Calculated properties

| Compound | System | Theory | Remark | Result |
|---|---|---|---|---|
| gaseous TaCl3(OiPr)2 | name: trichlorodiisopropoxotantalum | G0W0@ωB97X-D3(BJ)//ωB97X-D3(BJ) | not checked against measurements | BE of occupied level 25 (levels counted from the highest, degeneracies grouped) 24.5 eV; BE of occupied level 26 (levels counted from the highest, degeneracies grouped) 24.7 eV; BE of occupied level 27 (levels counted from the highest, degeneracies grouped) 25.0 eV; BE of occupied level 28 (levels counted from the highest, degeneracies grouped) 31.1 eV |
| gaseous RhCp(SMe2) | name: (cyclopentadienyl)(dimethyl sulfide)rhodium | G0W0@ωB97X-D3(BJ)//ωB97X-D3(BJ) | not checked against measurements; a ground state's spin is unsure | BE of occupied level 25 (levels counted from the highest, degeneracies grouped) 21.9 eV; BE of occupied level 26 (levels counted from the highest, degeneracies grouped) 23.2 eV; BE of occupied level 27 (levels counted from the highest, degeneracies grouped) 25.5 eV; BE of occupied level 28 (levels counted from the highest, degeneracies grouped) 26.3 eV |
| gaseous hfac | name: the neutral radical of the hexafluoroacetylacetonato ligand | G0W0@ωB97X-D3(BJ)//ωB97X-D3(BJ) | not checked against measurements | BE of occupied level 25 (levels counted from the highest, degeneracies grouped) 34.0 eV; BE of occupied level 26 (levels counted from the highest, degeneracies grouped) 38.8 eV |
| gaseous Ni(dmap)2 | name: bis(1-dimethylamino-2-propoxo)nickel | G0W0@ωB97X-D3(BJ)//ωB97X-D3(BJ) | not checked against measurements | BE of occupied level 25 (levels counted from the highest, degeneracies grouped) 20.1 eV; BE of occupied level 26 (levels counted from the highest, degeneracies grouped) 22.4 eV; BE of occupied level 27 (levels counted from the highest, degeneracies grouped) 23.1 eV; BE of occupied level 28 (levels counted from the highest, degeneracies grouped) 23.7 eV; BE of occupied level 29 (levels counted from the highest, degeneracies grouped) 28.3 eV; BE of occupied level 30 (levels counted from the highest, degeneracies grouped) 29.3 eV |